Calculated properties

[HSE06+D3(BJ)] PoTe3Se8 (space group #10) (remark: doubtful: it includes the strain energy of another functional's geometry): ΔH_mix relative to TeSe2 (R-3m) and PoSe2 (R-3m) = 2.645 meV/atom